DFT results

At the r²SCAN level, Sc$_4$Pt$_3$Ga [R$\bar{3}$m] shows a K$_0$ of 130 GPa.
At the G0W0 with spin-orbit coupling level, PbGe7O16 [Immm] shows a computed energy band gap of 3.4 eV.
According to r2SCAN+U, Co$_8$SbO$_4$(PO$_4$)$_3$F$_4$ [P1] has a mean atomic volume of 12 Å³ per atom.
At the r²SCAN level, Nb$_2$InB [P6$_3$/mmc] shows a formation energy of -0.5 eV/atom.
According to r²SCAN, PdAu6 [R-3m] has a mean atomic volume of 17 Å³ per atom.
At the HSE06 level, BaSrMgWO$_6$ [F$\bar{4}$3m] shows a mean atomic volume of 13 Å³ per atom.
At the r²SCAN level, a (103)-oriented PrZnSbO surface [P4/nmm] (remark: may be polar) shows a surface formation energy of 0.8 J m-2.
At the r²SCAN level, GdRhTe [P6$_3$mc] shows a ρ$_{calc}$ of 9.60 g cm⁻³, a formation energy with respect to competing phases of 97 meV atom⁻¹, a cohesive energy E$_c$ of 5.03 eV/atom and a D(E$_F$) of 0.15 per eV per atom.
According to RPBE, the (103) surface of Fe2Ir [P4/mmm] (slab: large) has a DFT-RPBE adsorption energy E$_{ads}$ of H of -0.52 eV, an adsorption energy of CH$_3$ calculated with the RPBE functional of 0.61 eV and a RPBE-calculated ΔE$_{ads}$(H) − ΔE$_{ads}$(CH$_3$) of -1.14 eV.
According to r2SCAN+rVV10, Mg$_3$Bi$_4$Sb$_2$ [P$\bar{1}$] has a mean atomic volume of 29 Å³ per atom.
At the r2SCAN+D3 level, 1T-chromium ditelluride [P$\bar{3}$m1] shows a ρ$_{calc}$ of 6.61 g cm⁻³, a formation energy with respect to competing phases of 21 meV atom⁻¹ and a D(E$_F$) of 0.43 per eV per atom.
At the r2SCAN+rVV10 level, chalcopyrite CuGaS2 [I-42d] shows an elongation of the Wulff shape of 1.18, a particle flatness (Wulff model) of 1, a percentage of total facet area from the dominant form in the equilibrium morphology of 42 %, an area-weighted mean surface energy from the Wulff construction of 0.74 J m-2, a formation energy E$_f$ of 5 nm NPs of -0.602 eV/atom and an equilibrium morphology sphericity of 0.93.
At the r²SCAN level, SrNdCuS$_3$ [Pnma] shows a K$_0$ of 71 GPa.
According to revTPSS, Sc$_4$CoZn$_3$ [P4/mmm] (remark: the magnetic order is undecided) has a largest atom-resolved magnetic moment of 0.93 μB, a μ_0M_s of 0.03 T, an absolute DOS spin polarization at E$_F$ of 5 % and an energetic preference for ferromagnetism over the lowest-lying alternative ordering of -1 meV per magnetic atom.
At the r²SCAN level, the (015) surface of PdCuZn3 [Pnma] shows a surface formation energy of 1.2 J m-2.
According to PBE0, Zr$_7$V(P$_2$O$_7$)$_8$ [P$\bar{1}$] has a mean atomic volume of 15 Å³ per atom.